{"compound": "Pb3Ge5", "space_group": "Amm2", "system": "+2.25% biaxial strain in the (010) plane", "method": "SCAN", "electronic density of states near the Fermi level (within about 0.2 eV) [states/eV per atom]": 0.230}
{"compound": "Sr2SnPbSi", "space_group": "Pm", "method": "r2SCAN+SOC", "ΔHf [eV per atom]": -0.49}